First-principles data

Crystal; Space group; System; Functional; Remark; Result
WMo2VSe8; P3m1, No. 156; neutral selenium self-interstitial, supercell of 36 atoms; PBEsol+DMFT; -; "largest lasting moment of a d shell in the paramagnet 0.586 μB; largest instantaneous moment of a d shell 1.893 μB"
Fe11Si5; Pm-3m; -; DFT-r2SCAN; -; "density of states within about 0.4 eV of the Fermi level 0.718 states/eV per atom; largest spin moment on one atom 2.832 μB"
ordered HfTe0.5Se0.5; Pc, No. 7; -; DFT-HSE06; doubtful: it includes the strain energy of another functional's geometry; energy of mixing from HfSe and HfTe in the I41md structure 65.56 meV/atom
PtPd2In; P4/mmm; Au substituting for Pd, 6.25% Au; AM05; -; density of states within about 0.4 eV of the Fermi level 0.738 states/eV per atom
Cu2Sn3(0001); R-3c, No. 167; 5.2-Å-thick slab; DFT (LDA); -; work function 4.43 eV
orthorhombic Ti3Sn(010); -; 15.6-Å-thick slab; DFT-r2SCAN; -; "mean distance to the nearest neighbour 2.803 Å; distance between the film's outermost nuclei 14.12 Å; shortest distance between two atoms 2.712 Å"
Ti6BSb2; P-62m, No. 189; -; DFT-r2SCAN; -; density of states within about 0.4 eV of the Fermi level 0.569 states/eV per atom
Ni4S; P-421c, No. 114; -; DFT-r2SCAN; -; formation energy -0.13 eV per atom